With r²SCAN, we obtain for the vacancy–Mg complex (Va_{O}–Mg_{Si}) in low quartz (silica) (charge 0, atom: O with 1 Si at 1.55 Å and 1 Mg at 1.82 Å, 1.8 Å from the defect) a Bader charge of O (ground state) of -1.59 e and a change in the Bader charge of O (from the perfect crystal) of 0.03 e. Calculations on a surface O atom (bonded to 3 Al; 3.3 Å below the adsorbate-free surface's top heavy atom) beside reacted Ta(NMe2)5 (turned into C10H31N5Ta (with H from the slab, on O)) on amorphous Al2O3 with 7.2 OH per nm² (coverage 0.45 per nm²) with r2SCAN on r2SCAN+rVV10 geometries (remark: one small patch, and a learned potential made the glass; the surface is metastable, as it has a lower form; other products may be lower) yield a Bader charge of O (ground state) of -1.66 e and a Bader charge of O (with the core hole, counting its charge) of -0.94 e. With r2SCAN on r2SCAN+rVV10 geometries, we obtain for an O atom (bonded to C and Si; O-C 1.41 Å, O-Si 1.68 Å) of intact adsorbed Si(OEt)4 on a-HfO₂ functionalized with OH at 6.7 groups/nm² (at a coverage of 0.84/nm²) (remark: one small patch, and a learned potential made the glass; a bond of the surface opens) a Bader charge of O (ground state) of -1.37 e, a Bader charge of O (with the core hole, counting its charge) of -0.78 e and an adsorbate's gain of Bader electrons with the core hole (which overstates the charge transfer) of 0.11.